{"compound": "LaAl₃H₁₂", "space_group": "R3̄m, No. 166", "method": "r²SCAN", "mean Bader charge (La) [e]": 1.87, "mean Bader charge (Al) [e]": 2.34, "mean Bader charge (H) [e]": -0.74}
{"compound": "TiCo6Si6", "space_group": "P6/mmm", "method": "r²SCAN", "mean Bader charge (Ti) [e]": 1.43, "mean Bader charge (Co) [e]": -0.48, "mean Bader charge (Si) [e]": 0.24}